First-principles data

compound; case; theory; remark; average ECN of Sm; average length of the bonds formed by samarium [Å]; mean Sm Bader charge [e]; smallest samarium–samarium spacing [Å]; distance from the O vacancy to the nearest Sm atom [Å]; mean change in the vectors of bonds distant from the dopant sites [Å]
freestanding (101)-oriented tetragonal HfO2 (P42/nmc) thin film with a thickness of 6 cation layers; planes indexed in a 3.6 Å × 3.6 Å × 5.2 Å cell, no surface passivation, 2 substitutional Sm (Hf site, top cation layer) and 1 vacant O site per 45 Å² cell; r2SCAN+rVV10; "not checked against measurements; the doped film is only metastable"; 6.45; 2.377; 2.16; 3.52; 4.06; 0.02